r2SCAN+rVV10 predicts that CuKO₂ in Cmcm has a ρ of 3.33 g cm⁻³, an energy relative to the most stable decomposition products of -66 meV atom⁻¹ and a cohesion energy of 3.87 eV/atom.

r2SCAN+rVV10 gives YPbF₅ in P2₁/m a magnetic moment per atom of 0.00 μB/atom.